Task: estimate the EAM (force field) result for the Mo-Ta-W compound MoTa<sub>2</sub>W<sub>3</sub> in Amm2.
Answer: mean atomic volume 16.4 Å³/atom

Q: What does r2SCAN+rVV10 give for Cu<sub>2</sub>ZnGeTe<sub>3</sub>S in Cm (+1.2% uniaxial strain along [010])?
A: The mean atomic volume is 24.5 Å³/atom.

Task: estimate the r²SCAN result for kesterite Cu<sub>2</sub>ZnGeTe<sub>4</sub>.
Answer: mean atomic volume 27.2 Å³/atom

Q: What does TPSS give for Hf3ZrN in Pm-3m?
A: The mean atomic volume is 18.1 Å³/atom.